DFT results

Ir(111), with a quarter layer of O in fcc hollows (2×2), P atom (bonded to 3 Cl, and to Ir of the surface) of intact adsorbed PCl3, coverage 0.98 per nm² / PBEsol ΔSCF on r²SCAN+rVV10 geometries (remark: its lab check passed, but had no case like this; at best metastable, as a reacted form is lower) / E_B(P 2p3/2) (E_F = 0, calibrated to one experimental line) 132.22 eV